Computed values

- the reaction CH3O* → CH3* + O* on Ru/Si-terminated CsCl-type RuSi(110): RPBE//rev-vdW-DF2 (remark: the program warned about an electronic state) activation barrier from the adsorbed reactant 1.80 eV
- the reaction SiHI* → SiI* + H* on Si-terminated Mo5Si3(110): optB88-vdW//rev-vdW-DF2 (remark: the same calculation in rev-vdW-DF2 missed its lab check) activation barrier from the adsorbed reactant 0.63 eV
- the reaction CH3C(CH)NC(CH3)N* → CH3C(CH)N* + CH3CN* on Al/Ni-terminated NiAl(110): optB88-vdW//rev-vdW-DF2 (remark: the same calculation in rev-vdW-DF2 missed its lab check) activation barrier from the adsorbed reactant 1.34 eV
- Ti(HBr)(NH)Br$_{3}$* fragmentation step giving Ti(NH)Br$_{3}$* + HBr* on a TiN(100) slab with an N/Ti mixed termination: RPBE//rev-vdW-DF2 (remark: freeing the products takes more than this barrier; a reactant or product has no intact minimum; the top lies below the separated reactants or products) activation barrier from the adsorbed reactant -0.06 eV
- formation of CH$_{2}$* and OH* from CH$_{2}$OH* on (10$\bar{1}$1)-oriented hexagonal MoSi$_{2}$ with a terminating Si layer: optB88-vdW//rev-vdW-DF2 (remark: the same calculation in rev-vdW-DF2 missed its lab check; the surface itself rearranges) activation barrier from the adsorbed reactant 0.73 eV
- decomposition of adsorbed RuO(acac) to adsorbed Ru(acac) and an adsorbed O atom on Ru(0001), acac: acetylacetonate: RPBE//rev-vdW-DF2 (remark: the top lies below the separated reactants or products) activation barrier from the adsorbed reactant -0.20 eV
- bond scission of adsorbed CH$_{3}$CH$_{2}$I that gives CH$_{2}$CH$_{2}$I* and H* on copper (111): rev-vdW-DF2 (remark: this method missed its lab check; a reactant or product has no intact minimum) activation barrier from the adsorbed reactant 1.76 eV, energy of the transition state relative to the gas-phase reactant 1.08 eV
- the reaction BHCl2* → BHCl* + Cl* on Ni(111): optB88-vdW//rev-vdW-DF2 (remark: the same calculation in rev-vdW-DF2 missed its lab check) activation barrier from the adsorbed reactant 0.13 eV, energy of the transition state relative to the gas-phase reactant -1.30 eV
- Rh(211): cyclo[CH$_{2}$CH$_{2}$CH$_{2}$CH$_{2}$CH]* → cyclo[CH$_{2}$CH$_{2}$CH$_{2}$CHCH]* + H*: optB88-vdW//rev-vdW-DF2 (remark: the same calculation in rev-vdW-DF2 missed its lab check) activation barrier from the adsorbed reactant 0.07 eV
- H atom transfer from adsorbed CH$_{3}$CH(CH$_{3}$)CH$_{3}$ to the Al-terminated Al$_{3}$Ti(110) surface, leaving CH$_{3}$CH(CH$_{2}$)CH$_{3}$*: rev-vdW-DF2 (remark: this method missed its lab check) activation barrier from the adsorbed reactant 1.69 eV, energy of the transition state relative to the gas-phase reactant 1.35 eV
- the reaction CH3C(O)CC(CH3)O* → CH3C(C)O* + CH3CO* on Ir(111): optB88-vdW//rev-vdW-DF2 (remark: the same calculation in rev-vdW-DF2 missed its lab check) activation barrier from the adsorbed reactant 0.83 eV
- the reaction MoOI* → MoO* + I* on Mo(321): RPBE//rev-vdW-DF2 (remark: an earlier saddle may be higher) activation barrier from the adsorbed reactant 0.06 eV